Computed values

Within HISS, aluminum replacing silicon neighboring a silicon vacancy (Al_Si–V_Si) in 4H-carborundum (Si(h) and Si(k) sites, total magnetization 2 μ_B (q = -1) and 3 μ_B (q = -2)) (remark: the same atoms are lower as another defect; the spin is unsure; may be a broken-symmetry spin state; the pair isn't bound at some charges; such values missed their lab check) is found to have a vertical photoluminescence energy for electron capture at charge -1 of 1.25 eV, a vertical defect-to-conduction-band transition energy, initial charge -2 of 1.77 eV, an Eem^vert (h⁺ capture, initial q = -2) of 1.91 eV and a vertical excitation energy from the VBM to the defect level, initial charge state -1 of 2.44 eV.
Within DD-r2SCAN, N on O's site in θ-Al2O3 in C2/m (on the O site with 4 Al neighbours at a mean 1.93 Å, net spin 1 μB at charge 0 and 0 μB at charge -1, in a metastable form at charge 0) (remark: such values missed their lab check) is found to have a vertical photoluminescence energy for electron capture at charge 0 of 3.61 eV, a vertical defect-to-conduction-band transition energy, initial charge -1 of 7.14 eV, an Eem^vert (h⁺ capture, initial q = -1) of 1.51 eV and a vertical excitation energy from the VBM to the defect level, initial charge state 0 of 5.04 eV.
Y on Hf's site in HfSiO4 in I41/amd (net spin 1 μB at charge 0 and 0 μB at charge -1) was studied in DD-r2SCAN (remark: such values missed their lab check), where its vertical photoluminescence energy for electron capture at charge 0 equals 5.83 eV, its vertical defect-to-conduction-band transition energy, initial charge -1 equals 8.44 eV, its Eem^vert (h⁺ capture, initial q = -1) equals 0.15 eV and its vertical excitation energy from the VBM to the defect level, initial charge state 0 equals 2.76 eV.
In on Si's site next to interstitial O in diamond cubic Si in Fd-3m (net spin 0 μB at charge +1 and 1 μB at charge 0) was studied in r2SCAN meta-GGA (remark: one charge would lose its carrier to a band; such energies were too low in their lab check), where its vertical photoluminescence energy for electron capture at charge +1 equals 0.64 eV and its vertical excitation energy from the VBM to the defect level, initial charge state +1 equals 0.13 eV.
Within DD-r2SCAN, strontium replacing gallium (Sr_Ga) in β-gallia (6-coordinate Ga site, mean Ga–O bond length 2.00 Å, spin-only moments 1 μB (charge 0) and 0 μB (charge -1)) (remark: the same atoms are lower as another defect; such values missed their lab check) is found to have a vertical photoluminescence energy for electron capture at charge 0 of 2.51 eV and a vertical defect-to-conduction-band transition energy, initial charge -1 of 5.09 eV.
An oxygen self-interstitial (O_i) in monoclinic zirconium oxide (total magnetization (μB): 1 for q = -1, 0 for q = -2) was studied in HSE06 hybrid DFT (remark: one charge is never the lowest (negative U); such energies were too low in their lab check), where its vertical photoluminescence energy for electron capture at charge -1 equals 1.34 eV and its vertical defect-to-conduction-band transition energy, initial charge -2 equals 4.75 eV.
Within HISS, magnesium replacing hafnium neighboring titanium replacing hafnium (Mg_Hf–Ti_Hf) in baddeleyite-type hafnium dioxide (overall spin moment 0 μB when the defect charge is 0, 1 μB when it is -1, metastable arrangement when it is -1) (remark: one charge is never the lowest (negative U); such values missed their lab check) is found to have a vertical photoluminescence energy for electron capture at charge 0 of 1.40 eV and a vertical defect-to-conduction-band transition energy, initial charge -1 of 3.89 eV.
Within HISS, lead replacing zinc (Pb_Zn) in zincite (zinc monoxide) (total magnetization (μB): 1 for q = +1, 0 for q = 0) (remark: such values missed their lab check) is found to have a vertical photoluminescence energy for electron capture at charge +1 of 0.60 eV, a vertical defect-to-conduction-band transition energy, initial charge 0 of 2.41 eV, an Eem^vert (h⁺ capture, initial q = 0) of 1.05 eV and a vertical excitation energy from the VBM to the defect level, initial charge state +1 of 2.86 eV.
Within r2SCAN meta-GGA, a nitrogen vacancy neighboring an interstitial hydrogen atom (V_N–H_i) in beta-trisilicon tetranitride (3-coordinate N site, mean N–Si bond length 1.73 Å, spin-only moments 0 μB (charge +2) and 1 μB (charge +1)) (remark: one charge is never the lowest (negative U); such energies were too low in their lab check) is found to have a vertical photoluminescence energy for electron capture at charge +2 of 2.19 eV, a vertical defect-to-conduction-band transition energy, initial charge +1 of 4.84 eV, an Eem^vert (h⁺ capture, initial q = +1) of 0.15 eV and a vertical excitation energy from the VBM to the defect level, initial charge state +2 of 2.80 eV.
Within HSE06 hybrid DFT, B on N's site in BN in F-43m (net spin 0 μB at charge +4 and 1 μB at charge +3) (remark: one charge is never the lowest (negative U); an unsure charge correction; such energies were too low in their lab check) is found to have a vertical photoluminescence energy for electron capture at charge +4 of 3.33 eV and a vertical excitation energy from the VBM to the defect level, initial charge state +4 of 2.46 eV.
Zirconium replacing silicon neighboring an oxygen self-interstitial (Zr_Si–O_i) in alpha-quartz silicon(IV) oxide (total magnetization (μB): 2 for q = +2, 1 for q = +1) was studied in HSE06 hybrid DFT (remark: it has rearranged away from the named sites; such energies were too low in their lab check), where its vertical photoluminescence energy for electron capture at charge +2 equals 4.91 eV and its vertical excitation energy from the VBM to the defect level, initial charge state +2 equals 2.91 eV.
Within r2SCAN meta-GGA, yttrium replacing zirconium (Y_Zr) in hafnium zirconate (HfZrO4) in #7 (total magnetization (μB): 2 for q = +1, 1 for q = 0) (remark: the same atoms are lower as another defect; one charge would lose its carrier to a band; such energies were too low in their lab check) is found to have a vertical photoluminescence energy for electron capture at charge +1 of 3.80 eV.